[PET-OMAD-S (machine-learned potential)] Au (gold), (111) face, 9.3 Å thick film: surface energy = 0.96 J/m2; vs expt.: Au (fcc, Fm-3m): mean surface energy 1.4 J/m²
[r²SCAN] ZrGa2-type TiAl2, (010) face, 12.1 Å thick film (remark: doubtful: it includes the strain energy of another functional's geometry): surface energy = 1.70 J/m2
[GGA-PBEsol] pyrite-type platinum diphosphide, (001) face, 8.5 Å thick film: surface energy = 1.70 J/m2
[LDA] anhydrite (calcium sulfate), (001) face, 3.5 Å thick film (remark: doubtful: it includes the strain energy of another functional's geometry): surface energy = 0.54 J/m2